At the SevenNet-0 (machine-learned potential) level, V2CrIr9 (space group P4/mmm) shows an enthalpy of formation of -0.4 eV per atom. At the GGA-PBEsol level, Al₄MnNi₂Ru (space group P4/mmm, #123) shows an enthalpy of formation of -0.6 eV per atom. According to vdW-DF-cx, HfSe₆Ti₂ (space group C2/m, #12) (remark: doubtful: it includes the strain energy of another functional's geometry) has an enthalpy of formation of -1.2 eV per atom. According to r²SCAN, B₄InP₃Sb₂ (space group R3m, #160) (remark: doubtful: it includes the strain energy of another functional's geometry) has an enthalpy of formation of 0.1 eV per atom. At the HSE level, Ge₂RuV₅ (space group P4̄m2, #115) shows an enthalpy of formation of -0.6 eV per atom. According to PET-OMAD-S (machine-learned potential), NaCl-type mercuric sulfide has an enthalpy of formation of -0.1 eV per atom. In experiments on HgS (α (cinnabar), P3121), the formation enthalpy is -58.2 kJ/mol (298 K). At the GGA-PBEsol level, antiperovskite Ba₃OSn (space group Pm3̄m, #221) shows an enthalpy of formation of -1.5 eV per atom. At the rVV10 level, MoSe₆TaTi (space group P3m1, #156) shows an enthalpy of formation of -0.7 eV per atom. At the optB88-vdW level, Co2Pt5Ni3 (space group C2/m) (remark: doubtful: it includes the strain energy of another functional's geometry) shows an enthalpy of formation of -0.1 eV per atom. At the GGA-PBEsol level, MgSeTeZn (space group Cc, #9) shows an enthalpy of formation of -0.8 eV per atom. At the GGA-PBEsol level, PdRu₃Sc₄ (space group I4₁/amd, #141) shows an enthalpy of formation of -0.7 eV per atom. According to optB86b-vdW, Fe₂Si₂Th (space group I4/mmm, #139) (remark: doubtful: it includes the strain energy of another functional's geometry) has an enthalpy of formation of -0.7 eV per atom. At the DFT-LDA level, As₂In₅NSb₂ (space group R3m, #160) (remark: doubtful: it includes the strain energy of another functional's geometry) shows an enthalpy of formation of 0.1 eV per atom. According to HSE, Ag₂Fe₄Pt₃ (space group C2/m, #12) (remark: doubtful: it includes the strain energy of another functional's geometry) has an enthalpy of formation of -0.2 eV per atom. At the r²SCAN level, Sc5InGaN7 (space group R3m) shows an enthalpy of formation of -1.6 eV per atom. According to PET-OMat-S (machine-learned potential), Ag₂GeMgS₄ (space group I4̄2m, #121) has an enthalpy of formation of -0.5 eV per atom. According to GGA-PBEsol, Cu₂Se₂SnTe₂Zn (space group C2, #5) has an enthalpy of formation of -0.3 eV per atom. According to GGA-PBEsol, PbMoF6 (space group R-3) has an enthalpy of formation of -2.4 eV per atom. According to vdW-DF-C09, tantalum diphosphide (space group P6/mmm, #191) has an enthalpy of formation of 0.2 eV per atom. According to DFT-LDA, Rb2LiCdF6 (space group Fm-3m) has an enthalpy of formation of -2.5 eV per atom. According to RPA@PBEsol, NbMoRuNi (space group F-43m) (remark: doubtful: it includes the strain energy of another functional's geometry) has an enthalpy of formation of 0.1 eV per atom. At the GGA-PBEsol level, AlBa₃O₆Sc (space group Cmmm, #65) shows an enthalpy of formation of -3.0 eV per atom. At the GGA-PBEsol level, Au₄FeGa₂Mn (space group P4/mmm, #123) shows an enthalpy of formation of 0.0 eV per atom. According to r²SCAN, Br₆Cs₂Ta (space group P3̄m1, #164) has an enthalpy of formation of -1.6 eV per atom.